Calculated properties

Compound	Symmetry	Case	Functional	Remark	Result
ordered Hf₀.₅Zr₀.₅Cl₄	P2, No. 3	(1+1) SL	r²SCAN+D3(BJ)	doubtful	hole eff. mass (directional harmonic avg.) 1.944 mₑ
NaCl	-	-	PBEsol	-	hole eff. mass (directional harmonic avg.) 1.242 mₑ
2H-AlP	-	-	r2SCAN	-	hole eff. mass (directional harmonic avg.) 0.461 mₑ
BaSrZrTiO6	Pm	1 + 1 superlattice	LAK	doubtful	hole eff. mass (directional harmonic avg.) 1.380 mₑ
ordered Zn₀.₅Cd₀.₅Te	P3m1, No. 156	(1+1) SL	PBE	-	hole eff. mass (directional harmonic avg.) 0.173 mₑ
In₃GaTeSeS₂	P3m1, No. 156	(1+1) SL	r²SCAN+D3(BJ)	-	hole eff. mass (directional harmonic avg.) 0.296 mₑ
MgSn2I3Br3	P-31m	2 + 2 superlattice	LDA	doubtful	hole eff. mass (directional harmonic avg.) 0.532 mₑ
NaInSe₂	I4̄2d, No. 122	-	LDA	-	hole eff. mass (directional harmonic avg.) 0.457 mₑ
WMoSe2S2	P-6m2	4 + 4 superlattice	LDA	-	hole eff. mass (directional harmonic avg.) 0.768 mₑ
SnGeSi4	I-4m2	1 + 1 superlattice	vdW-DF	-	hole eff. mass (directional harmonic avg.) 0.118 mₑ; G_H 46.95 GPa; Hill-averaged Young's modulus 112.1 GPa; maximum zone-centre phonon frequency ω_max of the modelled cell 437.1 cm-1; Hill-averaged Poisson ratio 0.194; empirically estimated Vickers hardness 7.090 GPa
BaSrHf₂O₆	Fm3̄m, No. 225	-	r2SCAN	doubtful	hole eff. mass (directional harmonic avg.) 1.247 mₑ
3R-MoSSe	-	-	PBE+D3(BJ)	-	hole eff. mass (directional harmonic avg.) 0.774 mₑ; G_H 42.77 GPa; Hill-averaged Young's modulus 103.6 GPa; elastic tensor component C11 209.0 GPa; elastic tensor component C12 49.45 GPa; elastic tensor component C13 17.33 GPa
Zn₂AlInP₂S₂	R3m, No. 160	(2+2) SL	PBEsol	-	hole eff. mass (directional harmonic avg.) 0.308 mₑ
Al₂GaP₂As	Imm2, No. 44	-	PBE	-	hole eff. mass (directional harmonic avg.) 0.279 mₑ
Cs2MgCdBr6	P-6m2	2 + 2 superlattice	vdW-DF-cx	doubtful	hole eff. mass (directional harmonic avg.) 1.387 mₑ
AlGaPAs	P-4m2	4 + 4 superlattice	PBEsol	-	hole eff. mass (directional harmonic avg.) 0.235 mₑ